DFT results

| Formula | Symmetry | Case | Theory | Result |
|---|---|---|---|---|
| Re2B3 | R-3m | - | r²SCAN+rVV10 | volumetric mass density 14.02 g cm⁻³; formation energy ΔEcp relative to the most competing phases 148 meV/atom; cohesive energy per atom 7.26 eV/atom; N(EF) 0.37 per eV per atom |
| SrMgZnSb2 | P3m1 | - | r2SCAN | magnetization M 0.0 Bohr magnetons per atom |
| GdAlNb2O6 | C2/m | (113) surface | r2SCAN | surface energy per unit area 1.7 J/m^2 |
| CuBe2BSe4 | I-42m | (110) surface | r2SCAN | surface energy per unit area 0.5 J/m^2 |